C$_{24}$H$_{24}$N$_{10}$O$_2$Pd in P$\bar{1}$ / r2SCAN+rVV10 shifted to the HSE06 gap / onset of direct absorption at 1 per μm 3.06 eV / calculated onset above band gap 0.12 eV / onset of direct absorption at 10 per μm 4.04 eV / direct absorption at 589 nm 0.00 per μm / efficiency of an ideal solar cell 0.5 μm thick by direct absorption 3.3 %
CdBaAs$_2$O$_7$ in P$\bar{1}$ / r2SCAN shifted to the HSE06 gap / onset of direct absorption at 1 per μm 5.26 eV / calculated onset above band gap 0.64 eV / onset of direct absorption at 10 per μm 5.80 eV / direct absorption at 589 nm 0.00 per μm / efficiency of an ideal solar cell 0.5 μm thick by direct absorption 0.0 %